Computed values

Compound & Case & Method & Remark & Result \\
\hline
In-Ga-O in the amorphous phase (In:Ga at. ratio 1:5) & O atom (bonded to 3 Ga; 2.78 Å from the defect) at an O vacancy with one H 2.2 Å away (charge -1; as H on metal; the missing O was bonded to 3 Ga; the metals nearest to the vacant site are Ga at 1.5 Å, Ga at 1.6 Å, Ga at 2.2 Å, In at 3.2 Å and Ga at 3.4 Å) & LAK on r²SCAN geometries & such values missed their lab check; a learned potential made the glass; metals trap two of the electrons, and in HSE06 such forms are almost never as stable as charge +1 & quadrupole coupling C_Q of ¹⁷O 5.60 MHz \\
amorphous multicomponent oxide with In, Ga and Zn cations in a mole ratio of 2:1:3 & O atom (bonded to 1 In and 3 Zn; to 1 In, 1 Ga and 2 Zn without the defect; 1.92 Å from the defect) at an O vacancy with two H 3.6 and 3.9 Å away (charge +2; as one H on metal and a hydroxyl; the missing O was bonded to 1 In and 3 Zn; the metals nearest to the vacant site are Zn at 1.7 Å, Zn at 2.2 Å, Zn at 2.2 Å, In at 2.5 Å and Zn at 3.0 Å) & r2SCAN meta-GGA & such values missed their lab check; a learned potential made the glass & quadrupole coupling C_Q of ¹⁷O 1.65 MHz; field-gradient asymmetry η 0.30 \\
Ga-Zn-O in the amorphous phase (Ga:Zn at. ratio 5:1) & O atom (bonded to 2 Ga and 2 Zn; 2.89 Å from the defect) at interstitial H (charge -1; as H on metal; nearest metals Ga at 1.5 Å, Zn at 2.2 Å, Ga at 2.7 Å, Ga at 3.0 Å and Ga at 3.3 Å) & LAK on r²SCAN geometries & such values missed their lab check; a learned potential made the glass; usually not the lowest form at this charge; includes a lasting rearrangement of the glass & quadrupole coupling C_Q of ¹⁷O 4.67 MHz \\
In-Zn-O in the amorphous phase (In:Zn at. ratio 2:1) & O atom (bonded to 3 In and 1 Zn; 3.75 Å from the defect) at interstitial H (charge -1; as a hydroxyl; nearest metals In at 2.4 Å, In at 2.7 Å, In at 2.7 Å, In at 2.8 Å and Zn at 2.8 Å) & HSE06 on r²SCAN geometries & such values missed their lab check; a learned potential made the glass; the structure isn't a minimum in HSE06; it may ionize in a larger cell; metals trap two of the electrons, and in HSE06 such forms are almost never as stable as charge +1 & quadrupole coupling C_Q of ¹⁷O 1.68 MHz \\
In-Ga-O in the amorphous phase (In:Ga at. ratio 2:1) & O atom (bonded to 1 In and 2 Ga; to 2 In and 2 Ga without the defect; 2.74 Å from the defect) at interstitial H (charge -1; as H on metal; nearest metals Ga at 1.6 Å, In at 2.1 Å, In at 2.6 Å, In at 3.2 Å and In at 3.5 Å) & r2SCAN meta-GGA & such values missed their lab check; a learned potential made the glass; usually not the lowest form at this charge; the sign means little, as η is near 1 & quadrupole coupling C_Q of ¹⁷O 4.13 MHz; field-gradient asymmetry η 0.98 \\
amorphous form of Ga2O3 & O atom (bonded to 3 Ga; 3.33 Å from the defect) at an O vacancy (charge 0; the missing O was bonded to 4 Ga; nearest metals Ga at 2.0 Å, Ga at 2.1 Å, Ga at 2.3 Å, Ga at 2.3 Å and Ga at 3.1 Å) & r2SCAN meta-GGA & such values missed their lab check; a learned potential made the glass & quadrupole coupling C_Q of ¹⁷O 6.09 MHz; field-gradient asymmetry η 0.27 \\
amorphous In-Ga oxide (In:Ga = 3:1) & O atom (bonded to 2 In and 1 Ga at 1.82 to 2.14 Å), defect-free, quenched sample 8 & r2SCAN meta-GGA & such values missed their lab check; a learned potential made the glass & quadrupole coupling C_Q of ¹⁷O 5.69 MHz; field-gradient asymmetry η 0.53 \\
amorphous multicomponent oxide with In, Ga and Zn cations in a mole ratio of 1:1:4 & O atom (bonded to 4 Zn; 2.92 Å from the defect) at interstitial H (charge -1; as a hydroxyl; nearest metals Zn at 2.3 Å, Zn at 2.5 Å, Zn at 2.5 Å, Zn at 2.6 Å and Ga at 2.9 Å) & HSE06 on r²SCAN geometries & such values missed their lab check; a learned potential made the glass; it may ionize in a larger cell; metals trap two of the electrons, and in HSE06 such forms are almost never as stable as charge +1; includes a lasting rearrangement of the glass & quadrupole coupling C_Q of ¹⁷O -1.95 MHz \\
In-Zn-O in the amorphous phase (In:Zn at. ratio 1:3) & O atom (of a hydroxyl; neighbours Zn at 2.02 Å (which has 4 O), Zn at 2.06 Å (4 O), In at 2.20 Å (5 O); H at 0.990 Å; 0.99 Å from the defect) at interstitial H (charge +1; as a hydroxyl; nearest metals Zn at 2.4 Å, Zn at 2.4 Å, Zn at 2.6 Å, Zn at 2.6 Å and In at 2.6 Å) & HSE06 on r²SCAN geometries & such values missed their lab check; a learned potential made the glass & quadrupole coupling C_Q of ¹⁷O -4.84 MHz; field-gradient asymmetry η 0.83 \\
Ga-Zn-O in the amorphous phase (Ga:Zn at. ratio 1:5) & O atom (neighbours Zn at 1.92 Å (which has 3 O), Zn at 1.92 Å (5 O), Zn at 1.95 Å (4 O), Zn at 1.96 Å (3 O); 2.53 Å from the defect) at an O vacancy holding one H (charge -1; as H on metal; the missing O was bonded to 4 Zn; nearest metals Zn at 1.6 Å, Zn at 1.7 Å, Zn at 1.7 Å, Zn at 2.2 Å and Zn at 3.5 Å) & HSE06 on r²SCAN geometries & such values missed their lab check; a learned potential made the glass; metals trap two of the electrons, and in HSE06 such forms are almost never as stable as charge +1 & quadrupole coupling C_Q of ¹⁷O -1.36 MHz; field-gradient asymmetry η 0.19 \\
amorphous multicomponent oxide with In, Ga and Zn cations in a mole ratio of 4:1:1 & O atom (bonded to 2 In and 1 Ga; 2.92 Å from the defect) at an O vacancy with one H 4.1 Å away (charge -1; as H on metal; the missing O was bonded to 3 In and 1 Ga; the metals nearest to the vacant site are In at 1.6 Å, In at 1.7 Å, In at 2.5 Å, In at 3.3 Å and In at 3.4 Å) & r2SCAN meta-GGA & such values missed their lab check; a learned potential made the glass; it may ionize in a larger cell; metals trap two of the electrons, and in HSE06 such forms are almost never as stable as charge +1 & quadrupole coupling C_Q of ¹⁷O 4.50 MHz; field-gradient asymmetry η 0.58 \\
In-Ga-O in the amorphous phase (In:Ga at. ratio 1:2) & O atom (bonded to 1 In and 2 Ga at 1.81 to 2.10 Å), quenched structure 4, no defects & r2SCAN meta-GGA & such values missed their lab check; a learned potential made the glass & quadrupole coupling C_Q of ¹⁷O 5.83 MHz; field-gradient asymmetry η 0.41 \\